r2SCAN+D3(BJ) gives In6S2Se2Te5 (C2/m) a density ρ of 6.011 g/cc, an average distance from each atom to its closest neighbor of 2.715 Å, a lattice parameter a of 21.43 Å, a length of lattice vector b of 4.085 Å, a c-axis length of 10.06 Å and a conventional unit cell angle β of 103.8 degrees.
r2SCAN predicts that SrCr2O5 (P21/m) (remark: doubtful) has a hole conductivity effective mass (directional harmonic mean) of 1.690 m0.
PBEsol gives CrMnPt4Al2 (P4/mmm) (remark: not the ground state) an elastic stiffness coefficient c11 of 257.2 GPa, an elastic stiffness coefficient c12 of 164.0 GPa, an elastic stiffness coefficient c13 of 174.5 GPa, an elastic stiffness coefficient c33 of 302.2 GPa, an elastic stiffness coefficient c44 of 98.78 GPa and a ν_VRH of 0.327.
r2SCAN predicts that HfMnRhFe (F-43m) has a net magnetization of 1.31 Bohr magnetons per atom.